Calculated properties

With B3LYP-D4/C-PCM, we obtain for the transition state in the aqueous cleavage of the Si-H bond of SiH(CH3)2-H (a cluster model of hydrogen-rich SiC or SiCO) by HF (3 further explicit waters, etchant at 1 mol/L, direct path with no adduct; at this point: Si-F forms, Si-H breaks and 4 H transfers) a silicon–hydrogen separation along the bond to the leaving group of 1.633 Å, an imag. freq. (abs. value) of 454 1/cm, a bond-forming Si–F distance of 1.888 Å and an angle θ between the incipient bond and the bond to the leaving group (LG) of 171 degrees.
Calculations on a Zn atom (bonded to 3 O and 1 H; to 4 O without the defect; 1.70 Å from the defect) at interstitial H (charge -1; as H on metal; nearest metals Zn at 1.6 Å, Zn at 1.7 Å, Zn at 2.4 Å, Zn at 2.4 Å and Zn at 3.0 Å) in non-crystalline Ga-Zn oxide of metal composition Ga:Zn = 1:5 with r2SCAN (remark: not checked against measurements; a learned potential made the glass; usually not the lowest form at this charge; without the cell's charged background, about 0.2 eV higher per unit of positive charge; with the core hole its sign may differ) yield an initial-state contribution to the Zn 1s binding energy shift from the average over Zn atoms in the defect-free film of 0.52 eV and an initial-state Zn 1s core-level shift (CLS) from the same atom's binding energy in the pristine structure of -0.02 eV.
With r2SCAN, we obtain for interstitially incorporated Ni in amorphous HfAl2O5 (charge state q = +2, lowest-energy site per supercell, averaged over supercells) (remark: this method missed its lab check; a learned potential made the glass) a distance from Ni to its nearest neighbor of 1.92 Å.
With PBE0-D3(BJ)//ωB97X-D3(BJ), we obtain for the gas-phase dissociative electron attachment e⁻ + SeH(NEt2) → SeH⁻ + NEt2 (remark: not checked against measurements) an E_th (thermochemical, 0 K) of -0.16 eV.
With HISS, we obtain for Mg on In's site next to a vacancy of In in bixbyite In2O3 [Ia-3] (on the In site with 6 O neighbours at a mean 2.18 Å and the In site with 6 O neighbours at a mean 2.19 Å, net spin 2 μB at charge 0 and 1 μB at charge -1) (remark: the carrier changes its orbital on the way; one vibration describes it poorly; the host also self-traps holes; from an extrapolated curve; such barriers missed their lab check, and real ones can be far lower) a classical hole capture barrier at charge -1 from the configuration coordinate diagram of 0.01 eV.
Calculations on the band of the bend of CH bonded to two C and Pt (mixed with the C-C stretch of CH bonded to two C and Pt; the highest in wavenumber of 6 such; one mode per cell) at the reacting site after the step Pt(MeCp)Me3 → C9H15Pt* + H* (Pt(MeCp)Me3 dissociates at a C-H bond of the ring's methyl) on Ir(111), with a quarter layer of O in fcc hollows (2×2) (1.0 nm² cell) with rev-vdW-DF2 (remark: such values missed their lab check in r2SCAN+rVV10; the product may have lower forms) yield a harmonic frequency of 1343 1/cm.
Calculations on a complex of substitutional Be and substitutional B in C [No. 227] (charge 0, spin 1/2, about Cs symmetry, nucleus: C with 4 C at 1.50 to 1.55 Å, 1.5 Å from the atom with the most spin, mean of 2 alike) with PBEsol on HSE06 geometries (remark: probably depends on the cell's size) yield a carbon-13 contact hyperfine coupling of -3.85 MHz, a dipolar ¹³C hyperfine coupling constant T (A∥ = a_iso + 2T) of 2.33 MHz and an atomic spin population (Voronoi partitioning) of 0.013 electrons.
Calculations on Mo replacing Zr in monoclinic ZrO2 (charge 0, spin 1, about C1 symmetry, nucleus: Mo with 7 O at 2.02 to 2.21 Å, part of the defect and with the most spin) with DD-PBE0 on HSE06 geometries (remark: transition-metal guests' couplings missed their lab check; the orbital term is left out, and may be large) yield an A_iso(⁹⁵Mo) of 90.6 MHz and an anisotropic ⁹⁵Mo hyperfine constant b (A∥ = a + 2b) of -9.31 MHz.
With ωB97M-V/C-PCM//B3LYP-D4, we obtain for the hydrolysis of the Si–F bond of Si(OH)3-F in water (associative mechanism, in pure water, 2 extra water molecules treated explicitly) (remark: this method missed its lab check) a Gibbs free energy barrier at 25 °C (largest rise from the reactants or any preceding minimum) of 87.1 kJ/mol and a log10 of the Eyring rate constant per bond (s⁻¹) in pure water at 25 °C of -2.5.
With RPBE//rev-vdW-DF2, we obtain for the surface dissociation step CH3CH2CH2CH* + * → CH3CH2CH2C* + H* on Al/Ru-terminated RuAl(110) (remark: no saddle was found on the path) a barrier along the proposed path, relative to the adsorbed reactant of 0.29 eV.
With r2SCAN+rVV10//rev-vdW-DF2, we obtain for the decomposition of adsorbed Hf(CH3)2 to adsorbed Hf(CH2)(CH3) and adsorbed H on silicon-terminated HfSi(210) (indexed with b < c < a) (remark: this method puts whole depositions too far uphill) a ΔE of reaction with adsorbates at infinite separation of 0.47 eV.
Calculations on the reaction CH3CH2CH3* → CH3CH2CH2* + H* on Si-terminated ZrSi2(021) (axes c < a < b) with optB88-vdW//rev-vdW-DF2 (remark: not checked against measurements) yield a ΔE of reaction with adsorbates at infinite separation of -0.69 eV.
With a mean-field microkinetic model on r2SCAN+rVV10//rev-vdW-DF2 (worse than guessing on published processes), we obtain for thermal ALD of W on W(110) from WCl6, then O2, then NH3 (doses: 10 Pa for 2 s then 100 Pa for 10 s then 100 Pa for 10 s, with 5 s purges) (remark: this model missed its lab check; saturation is unsure, as dense layers rebuild the surface; no growth of W, with solid W17O47 favoured; that may be false, as this functional puts deposition too far uphill) a net GPC (W, 100 °C) of 0.00 atoms/nm², a net GPC (W, 200 °C) of 0.00 atoms/nm², a net GPC (W, 300 °C) of 0.00 atoms/nm² and a net GPC (W, 400 °C) of 0.00 atoms/nm².
Calculations on an O atom (bonded to 2 In and 1 Ga; 4.00 Å from the defect) at interstitial H (charge -1; as a hydroxyl; nearest metals In at 2.5 Å, In at 2.5 Å, In at 2.6 Å, In at 2.8 Å and Ga at 3.0 Å) in non-crystalline In-Ga oxide of metal composition In:Ga = 1:1 with LAK on r2SCAN geometries (remark: such values missed their lab check; a learned potential made the glass; metals trap two of the electrons, and in HSE06 such forms are almost never as stable as charge +1; includes a lasting rearrangement of the glass) yield a C_Q(¹⁷O) of 5.38 MHz.
Calculations on an unsupported (10-10) film of hexagonal (P-3m1) La2O3, 8 cation layers thick (indexed with a = 3.9 Å, b = 3.9 Å, c = 6.1 Å, no adsorbates) with r2SCAN+rVV10 (remark: not checked against measurements) yield a CN_eff (cation layer 7 from the higher-E_vac side) of 6.0 and a CN_eff (cation layer 8 from the higher-E_vac side) of 4.6.
With r2SCAN with HSE06 band edges, we obtain for Gd replacing Ta in ferroelectric SrBi2Ta2O9 (μ_i = μ_i(pure element) for every species) (remark: not converged with the cell's size; the guest's 4f shell is frozen; not checked against measurements) a ΔH_f (E_F = E_VBM + E_g/2) of 2.56 eV and a favoured charge state with the Fermi energy at the middle of the band gap of -2 e.
With HSE06 at r2SCAN's lattice, we obtain for B replacing Mg in rock salt MgO (charge 0, C3v symmetry, local vibrational mode: the highest of 2) (remark: its lab check passed, but had no case like this) a harmonic vibrational frequency of 785 1/cm.
Calculations on Zn_6/GaN(10-10) (clean surface) (most favorable adsorption geometry found, cluster unreacted with the surface) with PBEsol (remark: the same calculation in r2SCAN+rVV10 missed its lab check; a larger cell may hold a lower, longer shape) yield a binding energy per atom relative to isolated adatoms (positive = bound) of 0.24 eV, an E_(N−1) + E_1 − E_N (adsorbed clusters and isolated adatom) of 0.03 eV, an energy per atom relative to the bulk metal of 0.32 eV, a per-atom atomization energy of the supported cluster, to free atoms and the bare surface of 1.26 eV, a fragmentation energy into adsorbed clusters of 4 and 2 atoms of 0.75 eV and a fragmentation energy into adsorbed clusters of 3 and 3 atoms of 1.03 eV.
Calculations on an In atom (bonded to 5 O; to 6 O without the defect; 2.68 Å from the defect) at an O vacancy holding one H (charge +1; as H on metal; the missing O was bonded to 3 In and 1 Ga; nearest metals Ga at 1.9 Å, In at 2.1 Å, In at 2.3 Å, In at 2.7 Å and In at 3.6 Å) in non-crystalline In-Ga oxide of metal composition In:Ga = 1:2 with r2SCAN (remark: such values missed their lab check, which had only other elements; a learned potential made the glass) yield a C_Q(¹¹⁵In) of 209 MHz and a η_Q of 0.19.
Calculations on a C atom (in C8H17FeN2; bonded to 2 N and C) of the adsorbed product of the step O-H* + Fe(iPr-amd)2 → O-Fe(iPr-amd)* + HiPr-amd (iPr-amd = N,N'-diisopropylacetamidinato) on α-cristobalite SiO2(101) with 4.9 single silanols per nm² (coverage 0.61 per nm²) with r2SCAN ΔSCF on r2SCAN+rVV10 geometries (remark: not checked against measurements; the product may have lower forms; less sure, as electrons probably drifted into a level that the hole pulls down) yield a C 1s binding energy shift relative to C bonded to 4 H in gas-phase CH4 of 0.95 eV and a final-state relaxation contribution to the C 1s chemical shift from carbon bonded to 4 hydrogen atoms in the free CH4 molecule of -2.38 eV.
Calculations on the gas-phase formation of TaH3Br2 and HBr from TaH2Br3 and H2 by protonolysis with ωB97X-D3(BJ) yield a d(Ta–H) of the new bond in the first product of 1.74 Å, a Mayer's bond order for the new tantalum-hydrogen bond in the first-listed product of 0.97, a Hirshfeld partial charge on the Ta atom of the first product of 0.46 e, a length of the newly formed H–Br bond in the second product of 1.42 Å and a Mayer bond order of the second product's new hydrogen–bromine bond of 0.99.
With rev-vdW-DF2 on r2SCAN+rVV10 geometries, we obtain for 1H-MoTe2 monolayer, free-standing, with one top-side Te point vacancy and one Zr atom (remark: not checked against measurements; from below, a trap on the path costs more to leave; leaving the opening costs more) a top-to-bottom penetration barrier (E_b) from the as-landed adsorbed state of 4.73 eV and an energy barrier for penetration through the sheet from below, measured from the landing site of 0.28 eV.
With HSE06+D3(BJ), we obtain for interstitial hydrogen near the interface between amorphous HfO2 and monolayer WSe2 (0.4 Å deep on the ML WSe2 side of interface 2, +1 charge state bonded to 1 O, -1 charge state bonded to 1 Hf) (remark: one site in one model; one charge is only metastable; its depth differs with its charge; this method missed its lab check; includes rebonding) a configuration coordinate displacement ΔQ for the +1/-1 transition of 7.4 amu^½ Å.
With HSE06, we obtain for antisite B on the N sublattice in BN [No. 216] (charge +1, spin 1/2, about Cs symmetry, nucleus: B with 3 N at 1.52 to 1.58 Å and 1 B at 1.61 Å, 1.61 Å from the atom with the most spin, mean of 2 alike) (remark: the ground state is unsure; in a test radical the isotropic part was over 25% off the all-electron value) a ¹¹B Fermi contact term A_iso of 9.57 MHz and a b(¹¹B) (A∥ = a + 2b) of 6.16 MHz.